HSE06 on r²SCAN+rVV10 geometries predicts that 1L CuInP$_2$S$_6$ (CuInP$_2$S$_6$ structure type) (-4% biaxial strain, nonpolar reference structure in the polar cell) (remark: not checked against measurements) has a total energy minus that of the polar form of 70.26 meV per 10-atom cell.